First-principles data

formula  space group  method  remark  magnetic moment per atom [μ_B/atom]
Y-Mn-Cu compound Y2Mn3Cu  No. 166  r²SCAN+rVV10  -  0.00
BaMnSi (barium manganese silicide)  No. 99  r2SCAN meta-GGA  -  0.00
Na3TcCl6 (sodium technetium chloride)  No. 148  r2SCAN meta-GGA  the magnetic order is undecided  0.00
Na-Co-In compound NaCoIn5  No. 123  r2SCAN meta-GGA  -  0.07
NbRhB (niobium rhodium boride)  No. 62  r2SCAN meta-GGA  -  0.00
LiLaAl  Imma  r2SCAN meta-GGA  -  0.09
Mg2CrF6 (magnesium chromium fluoride)  No. 31  r²SCAN+rVV10  -  0.00
Li2NiFeO4  I-4m2  r2SCAN meta-GGA  -  0.00